Simulation summary

PBE barriers and bonds in kinetic Monte Carlo gives Pd on Rh(100) (substrate temperature 340 K, deposition rate 0.001 ML/s) a log10 of the number of islands per cm² of 12.58 and an uncovered seed fraction at 1 ML of 21.6 %.